Computed values

* CoPdNi (P3m1), Au$_{Pd}$ (site 1 of 4), 25% Au-doped: r2SCAN meta-GGA (remark: doubtful) lattice constant c 25.08 Å